Calculated properties

1. Sc4PtAu3 [Pmmm]: DFT (r2SCAN) E_form -0.96 eV/atom
2. La₂Co₃ [Cmce]: DFT (r2SCAN) E_form -0.02 eV/atom
3. K₂VW₃O₁₂ [C2/m]: r2SCAN+U E_form -2.29 eV/atom
4. Yb₅O₄(SeO₃)₂Cl₃ [C2/m]: DFT (r2SCAN) E_form -2.54 eV/atom